D023 HfAl3, spin-orbit: if heavy
functional: the Boltzmann equation for a metal (r²SCAN, scaled by Ziman's formula, with PBEsol's spin-orbit correction)
electrical resistivity due to phonon scattering at 77 K in the Ziman approximation, using r2SCAN with any correction for spin-orbit interaction: 1.26 μΩ·cm

Lu3HfN4 (lutetium hafnium nitride) (Cmmm, No. 65), spin-orbit: if heavy
functional: the Boltzmann equation for a metal (r²SCAN, scaled by Ziman's formula, with PBEsol's spin-orbit correction)
electrical resistivity due to phonon scattering at 77 K in the Ziman approximation, using r2SCAN with any correction for spin-orbit interaction: 1.04 μΩ·cm

Sc5Sb4Se (I4/m), spin-orbit: if heavy
functional: the Boltzmann equation for a metal (r²SCAN, scaled by Ziman's formula, with PBEsol's spin-orbit correction)
electrical resistivity due to phonon scattering at 77 K in the Ziman approximation, using r2SCAN with any correction for spin-orbit interaction: 3.06 μΩ·cm

Ta5W4B2 (Cmmm)
functional: the Boltzmann equation for a metal (r²SCAN, scaled by Ziman's formula, with PBEsol's spin-orbit correction)
electrical resistivity due to phonon scattering at 77 K in the Ziman approximation, using r2SCAN with any correction for spin-orbit interaction: 1.17 μΩ·cm